antipolar orthorhombic Pbca Hf₀.₅Zr₀.₅O₂ with a barium cation fraction of 3.12% and a compensating oxygen-vacancy concentration of 1.56% of O sites, coherent with the (111) plane of the polar phase at -3% biaxial strain, in its own most stable orientation, one SQS supercell (Zr₁₆Hf₁₅BaO₆₃); PBEsol (remark: not checked against measurements); smallest pseudocubic lattice constant 4.967 Å; intermediate pseudocubic lattice parameter 5.046 Å; pseudocubic long-axis length 5.194 Å
pristine amorphous InGaZnO₄ surface, one impact of a neutral 15 eV Ar atom, perpendicular incidence, aimed 0.1 Å off the highest In atom, path 1.69 Å from O (at the top) and 0.10 Å from In (1.2 Å below the top), substrate at 0 K, depths from the host's highest atom, positive downward, negative above; r2SCAN molecular dynamics (remark: one trajectory, not a mean; a learned potential made the glass); increase in potential energy at t = 1.3 fs -0.03 eV; increase in potential energy at t = 8.9 fs 0.03 eV; increase in potential energy at t = 16.6 fs 0.58 eV; increase in potential energy at t = 24.6 fs 3.11 eV; increase in potential energy at t = 34.4 fs 10.71 eV; increase in potential energy at t = 38.1 fs 8.41 eV